We ran DFT-r2SCAN on La2Rh2AuSi3 (space group Amm2) and found that its plasma frequency is 3.24 eV, its rms band velocity at the Fermi level is 3.81 ×10⁵ m/s, its ρλ is 20.5 ×10⁻¹⁶ Ω m², its lowest plasma frequency ωp is 2.82 eV, its maximum plasma frequency is 3.72 eV and its ρλ product along the best axis is 19.9 ×10⁻¹⁶ Ω m².
We ran DFT-r2SCAN on MgCuAuIn (space group F-43m) and found that its dNN(Cu–In) is 2.82 Å, its dNN(Mg–Au) is 2.82 Å and its dNN(Mg–Cu) is 2.82 Å.
When Hf₂NiN (space group Cmcm) is calculated with DFT-r2SCAN, the electric field gradient Vzz at Ni is -4.69 ×10²¹ V/m², the electric field gradient asymmetry η at the nickel nucleus is 0.32, the size of the Ni NMR quadrupolar coupling CQ is 18.4 MHz, the highest nuclear quadrupole resonance frequency of nickel is 9.35 MHz, the electric field gradient Vzz at N is -1.32 ×10²¹ V/m² and the electric field gradient asymmetry η at the nitrogen nucleus is 0.67.
We ran r2SCAN+rVV10 on Tl₃PuCl₆ (space group P2₁/c) and found that its net magnetization is 0.19 T.